| Formula | Space group | measured | Theory | Result |
|---|---|---|---|---|
| Ag2InSeS2 | Cc, no. 9 | - | PET-OMAD-S (machine-learned potential) | Hill shear modulus 9.02 GPa; isotropic Young's modulus in the Voigt–Reuss–Hill (VRH) scheme 25.77 GPa; ν_VRH 0.428; polycrystalline longitudinal elastic wave velocity vl 3.635 km/s; transverse acoustic velocity vT in polycrystalline form 1.290 km/s; Debye temperature from elastic constants 150.9 K |
| KHgF3 | Pm-3m, no. 221 | - | PET-MAD-S 1.6 (machine-learned potential) | Hill shear modulus 11.88 GPa; isotropic Young's modulus in the Voigt–Reuss–Hill (VRH) scheme 33.45 GPa; c11 100.6 GPa; c12 40.84 GPa; c44 5.68 GPa; ν_VRH 0.408 |
| V7InN2 | P4/mmm | - | MACE-MPA-0 (machine-learned potential) | Hill shear modulus 51.56 GPa; isotropic Young's modulus in the Voigt–Reuss–Hill (VRH) scheme 142.4 GPa; c11 267.8 GPa; c12 165.2 GPa; c13 164.2 GPa; c33 270.4 GPa |
| Li4CoN2 | Immm, no. 71 | - | PET-OMat-S (machine-learned potential) | Hill shear modulus 28.51 GPa; isotropic Young's modulus in the Voigt–Reuss–Hill (VRH) scheme 71.77 GPa; ν_VRH 0.259; polycrystalline longitudinal elastic wave velocity vl 6.236 km/s; transverse acoustic velocity vT in polycrystalline form 3.557 km/s; Debye temperature from elastic constants 513.0 K |
| Sc2AgZn | Cmcm, no. 63 | - | PET-OMat-S (machine-learned potential) | Hill shear modulus 35.53 GPa; isotropic Young's modulus in the Voigt–Reuss–Hill (VRH) scheme 92.00 GPa; ν_VRH 0.295; polycrystalline longitudinal elastic wave velocity vl 4.680 km/s; transverse acoustic velocity vT in polycrystalline form 2.524 km/s; Debye temperature from elastic constants 311.2 K |
| ZnPb4S3Se2 | I4/mmm, no. 139 | - | GGA-PBEsol | Hill shear modulus 15.52 GPa; isotropic Young's modulus in the Voigt–Reuss–Hill (VRH) scheme 41.42 GPa; c11 79.54 GPa; c12 44.08 GPa; c13 9.36 GPa |
| ZrFe6P4 | P-6m2, no. 187 | - | SevenNet-0 (machine-learned potential) | Hill shear modulus 42.66 GPa; isotropic Young's modulus in the Voigt–Reuss–Hill (VRH) scheme 118.0 GPa; c11 211.1 GPa; c12 140.5 GPa; c13 144.2 GPa; c33 243.1 GPa |
| Ta4Pt3 | P6/mmm | - | EAM (force field) | Hill shear modulus 48.93 GPa; isotropic Young's modulus in the Voigt–Reuss–Hill (VRH) scheme 134.8 GPa; c11 264.1 GPa; c12 148.7 GPa; c13 133.9 GPa; c33 284.5 GPa |
| YTiZrIr2 | I-4m2 | - | PET-OMAD-S (machine-learned potential) | Hill shear modulus 29.48 GPa; isotropic Young's modulus in the Voigt–Reuss–Hill (VRH) scheme 82.63 GPa; c11 170.7 GPa; c12 121.6 GPa; c13 120.3 GPa; c33 191.9 GPa |
| Hf2Zr2TiSe10 | R3m, no. 160 | - | MACE-MPA-0 (machine-learned potential) | Hill shear modulus 41.49 GPa; isotropic Young's modulus in the Voigt–Reuss–Hill (VRH) scheme 107.1 GPa; c11 225.8 GPa; c12 55.39 GPa; c13 33.03 GPa; c33 117.2 GPa |
| GaAl4BAs6 | P3m1, no. 156 | - | PET-MAD-S 1.6 (machine-learned potential) | Hill shear modulus 44.06 GPa; isotropic Young's modulus in the Voigt–Reuss–Hill (VRH) scheme 110.1 GPa; c11 134.3 GPa; c12 42.74 GPa; c13 36.46 GPa; c33 161.1 GPa |
| Cd8S5Se2Te | P3m1, no. 156 | - | PET-OMat-S (machine-learned potential) | Hill shear modulus 14.91 GPa; isotropic Young's modulus in the Voigt–Reuss–Hill (VRH) scheme 40.50 GPa; c11 69.43 GPa; c12 38.95 GPa; c13 32.81 GPa; c33 80.67 GPa |
| Mg3PbZn2S6 | P1, no. 1 | - | PET-OMAD-S (machine-learned potential) | Hill shear modulus 17.10 GPa; isotropic Young's modulus in the Voigt–Reuss–Hill (VRH) scheme 44.54 GPa; ν_VRH 0.303; polycrystalline longitudinal elastic wave velocity vl 3.985 km/s; transverse acoustic velocity vT in polycrystalline form 2.120 km/s; Debye temperature from elastic constants 251.9 K |
| Ta3AgAu | Cm, no. 8 | - | PET-OMAD-S (machine-learned potential) | Hill shear modulus 61.57 GPa; isotropic Young's modulus in the Voigt–Reuss–Hill (VRH) scheme 166.0 GPa; highest Gamma-point phonon wavenumber of the calculated cell 182.8 1/cm; ΔE vs. I4mm order -1.361 meV atom⁻¹; ν_VRH 0.348; polycrystalline longitudinal elastic wave velocity vl 4.017 km/s |
| Sc5HfCu4 | P4/mmm, no. 123 | - | PET-OMat-S (machine-learned potential) | Hill shear modulus 37.45 GPa; isotropic Young's modulus in the Voigt–Reuss–Hill (VRH) scheme 97.74 GPa; c11 121.2 GPa; c12 62.95 GPa; c13 67.87 GPa; c33 111.7 GPa |
| Ti2MnFe | Pm-3m, no. 221 | - | PET-OMat-S (machine-learned potential) | Hill shear modulus 73.36 GPa; isotropic Young's modulus in the Voigt–Reuss–Hill (VRH) scheme 193.1 GPa; highest Gamma-point phonon wavenumber of the calculated cell 332.6 1/cm; ΔE vs. Fm-3m order -2.313 meV atom⁻¹; ν_VRH 0.316; polycrystalline longitudinal elastic wave velocity vl 6.448 km/s |
| Co2NiRuAl4 | Pmm2, no. 25 | - | MACE-MPA-0 (machine-learned potential) | Hill shear modulus 105.1 GPa; isotropic Young's modulus in the Voigt–Reuss–Hill (VRH) scheme 265.5 GPa; ν_VRH 0.264; polycrystalline longitudinal elastic wave velocity vl 7.079 km/s; transverse acoustic velocity vT in polycrystalline form 4.011 km/s; Debye temperature from elastic constants 576.0 K |
| Mg2Zn2STe3 | R3m, no. 160 | - | PET-OMat-S (machine-learned potential) | Hill shear modulus 15.38 GPa; isotropic Young's modulus in the Voigt–Reuss–Hill (VRH) scheme 40.84 GPa; c11 59.32 GPa; c12 29.26 GPa; c13 24.58 GPa; c33 80.70 GPa |
| CaCe2O4 | Fd-3m, no. 227 | - | GGA-PBEsol | Hill shear modulus 32.55 GPa; isotropic Young's modulus in the Voigt–Reuss–Hill (VRH) scheme 87.90 GPa; c11 133.1 GPa; c12 80.18 GPa; c44 37.37 GPa; maximum site-projected spin moment 0.893 Bohr magnetons |
| A15 Mo3Ge | Pm-3n | - | GGA-PBEsol | Hill shear modulus 129.5 GPa; isotropic Young's modulus in the Voigt–Reuss–Hill (VRH) scheme 332.9 GPa; c11 469.8 GPa; c12 152.1 GPa; c44 113.0 GPa; ν_VRH 0.285 |
| Ag3AuO6 | P1, no. 1 | - | MACE-MPA-0 (machine-learned potential) | Hill shear modulus 25.61 GPa; isotropic Young's modulus in the Voigt–Reuss–Hill (VRH) scheme 67.11 GPa; ν_VRH 0.310; polycrystalline longitudinal elastic wave velocity vl 3.534 km/s; transverse acoustic velocity vT in polycrystalline form 1.854 km/s; Debye temperature from elastic constants 257.8 K |
| orthorhombic CaZrO3 | Pnma | Young's modulus 180 GPa (ceramic) | GGA-PBEsol | Hill shear modulus 90.44 GPa; isotropic Young's modulus in the Voigt–Reuss–Hill (VRH) scheme 228.4 GPa; ν_VRH 0.263; polycrystalline longitudinal elastic wave velocity vl 7.750 km/s; transverse acoustic velocity vT in polycrystalline form 4.394 km/s |
| RuTi3Al4 | P4/mmm, no. 123 | - | MACE-MPA-0 (machine-learned potential) | Hill shear modulus 55.17 GPa; isotropic Young's modulus in the Voigt–Reuss–Hill (VRH) scheme 147.3 GPa; c11 193.8 GPa; c12 115.5 GPa; c13 137.2 GPa; c33 169.9 GPa |
| SnSi4C5 | Cm, no. 8 | - | GFN1-xTB (tight binding) | Hill shear modulus 121.8 GPa; isotropic Young's modulus in the Voigt–Reuss–Hill (VRH) scheme 302.4 GPa; ν_VRH 0.241; hardness (Vickers, empirical estimate) 18.39 GPa; polycrystalline longitudinal elastic wave velocity vl 9.259 km/s |